Calculated properties

At the DFT (r2SCAN) level, PrEr3S6 (No. 11) shows a Pr a-axis RMS displacement at 298 K of 0.082 Å, a root-mean-square displacement of praseodymium atoms along b at 298 K of 0.074 Å, a root mean square atomic displacement (Pr, ∥ c, 298 K) of 0.083 Å, an Er a-axis RMS displacement at 298 K of 0.088 Å, a root-mean-square displacement of erbium atoms along b at 298 K of 0.081 Å and a root mean square atomic displacement (Er, ∥ c, 298 K) of 0.083 Å.

According to DFT (r2SCAN), Cu2Cr3TiS8 (No. 166) has a 1D u_rms(Cu) at 298 K of 0.093 Å, a 1D u_rms(Cr) at 298 K of 0.080 Å, a 1D u_rms(Ti) at 298 K of 0.108 Å and a 1D u_rms(S) at 298 K of 0.082 Å.